DFT results

We ran r2SCAN on HSE06 geometries on Mn on Ga's site next to interstitial Li in wurtzite GaN in P63mc (charge +1, spin 2, about C1 symmetry, nucleus: Ga with 4 N at 1.93 to 1.99 Å, 3.06 Å from the atom with the most spin) and found that its ⁶⁹Ga quadrupolar coupling constant C_Q is 13.3 MHz and its atomic spin population (Voronoi partitioning) is 0.008 electrons. We ran PBEsol on HSE06 geometries on Hg at the Ga position (Hg_Ga) in beta-gallia (charge 0, spin 1/2, on the Ga site with 6 O at a mean 2.00 Å, about C1 symmetry, nucleus: Ga with 6 O at 1.94 to 2.04 Å, 3.13 Å from the atom with the most spin) and found that its ⁶⁹Ga quadrupolar coupling constant C_Q is -5.85 MHz and its atomic spin population (Voronoi partitioning) is 0.000 electrons.